Computed values

Crystal	Symmetry	Case	Method	Result
Li2CdZnP2	R3m	(11-20) facet, film thickness 6.3 Å	PBE	avg. NN distance r_NN 2.484 Å; film thickness (nucleus to nucleus) 4.583 Å; minimum interatomic distance 2.381 Å
cadmium orthosilicate (Cd2SiO4)	Pbam	(010) facet, film thickness 4.9 Å	PBE	avg. NN distance r_NN 1.921 Å; film thickness (nucleus to nucleus) 3.072 Å; minimum interatomic distance 1.772 Å
HfSn3Se8	P2/m	two-dimensional crystal, 1 layer thick	PBE+D3(BJ)	avg. NN distance r_NN 2.706 Å; vertical distance between the top and bottom atoms 3.243 Å; a 3.788 Å; unit cell dimension b 13.24 Å
Ag2O	-	(111) film, about 8 Å thick, with S for the outermost O	LDA	avg. NN distance r_NN 2.069 Å; vertical distance between the top and bottom atoms 7.954 Å; distance from a substituted site to the nearest host atom in the film 2.271 Å
hexagonal tungsten disilicide	-	(0001) facet, film thickness 8.8 Å	r2SCAN	avg. NN distance r_NN 2.485 Å; film thickness (nucleus to nucleus) 6.737 Å; minimum interatomic distance 2.427 Å
BeTa2	I4/mcm	(101) facet, film thickness 9.4 Å	PBEsol	avg. NN distance r_NN 2.453 Å; film thickness (nucleus to nucleus) 7.917 Å; minimum interatomic distance 2.329 Å
NaBiO2	C2/c	(001) facet, film thickness 7.2 Å	PBE	avg. NN distance r_NN 2.215 Å; film thickness (nucleus to nucleus) 4.898 Å; minimum interatomic distance 2.055 Å
ordered W0.5Mo0.5S2	Pmmn	two-dimensional crystal, 3 ML	PBE+D3(BJ)	avg. NN distance r_NN 2.403 Å; vertical distance between the top and bottom atoms 15.29 Å; average interlayer distance d 6.070 Å
CoCu	P-3m1	(10-10) surface, 6.5 Å film	PBE	avg. NN distance r_NN 2.452 Å; film thickness (nucleus to nucleus) 4.991 Å; minimum interatomic distance 2.389 Å
β-Sn	I41/amd	(101) surface, 11.3 Å film	PBE	avg. NN distance r_NN 2.981 Å; film thickness (nucleus to nucleus) 8.489 Å; minimum interatomic distance 2.972 Å
Al4N3F3	C2	(100) surface, 8.1 Å film	PBEsol	avg. NN distance r_NN 1.845 Å; film thickness (nucleus to nucleus) 7.476 Å; minimum interatomic distance 1.797 Å
PbBrI	R3m	two-dimensional crystal, 1 layer thick	rev-vdW-DF2	avg. NN distance r_NN 3.127 Å; vertical distance between the top and bottom atoms 3.613 Å; a 4.479 Å
lithium gallium telluride (LiGaTe2)	-	slab cut parallel to the (11-20) plane, about 11 Å thick, orientation given in the ordered crystal's axes, with selenium in place of the outermost tellurium	PBE	avg. NN distance r_NN 2.534 Å; vertical distance between the top and bottom atoms 9.428 Å; distance from a substituted site to the nearest host atom in the film 2.299 Å
Ag3Zn	C2/m	(010) facet, film thickness 4.3 Å	LDA	avg. NN distance r_NN 2.644 Å; film thickness (nucleus to nucleus) 2.752 Å; minimum interatomic distance 2.535 Å
molybdenum diarsenide (MoAs2)	C2/m	(100) facet, film thickness 15.8 Å	PBEsol	avg. NN distance r_NN 2.541 Å; film thickness (nucleus to nucleus) 14.07 Å; minimum interatomic distance 2.445 Å
diindium pentatelluride (In2Te5)	Cmc2_1	two-dimensional crystal, 2 ML	PBE+D3(BJ)	avg. NN distance r_NN 2.828 Å; vertical distance between the top and bottom atoms 10.90 Å; average interlayer distance d 6.689 Å